Computed values

InGa2AlP4 [P-42m, no. 111], constrained to the InGa2AlAs4 lattice
functional: hybrid DFT (HSE06)
calculated minimum direct energy gap: 1.706 eV

Pb2BiNbO6 [C2/m, no. 12], constrained to the Ba2BiNbO6 lattice
functional: HLE17
calculated minimum direct energy gap: 2.343 eV

InGaPAs [P3m1]
functional: HISS
calculated minimum direct energy gap: 1.258 eV

TaS2H [R3m, no. 160]
functional: HSE06+D3(BJ)
calculated minimum direct energy gap: 2.860 eV